rev-vdW-DF2 run on Al(CH₃)₃* → Al(CH₃)₂* + CH₃* on PF₃-precovered (3.0 nm⁻²) Al/Rh-terminated RhAl(110), simulation cell of 1.01 nm² in the surface plane (remark: this method puts whole depositions too far uphill; a bond is so stretched that an adsorbate may be little more than its pieces; an adsorbed state may be short-lived) finished: reaction energy (each species adsorbed separately) = -0.42 eV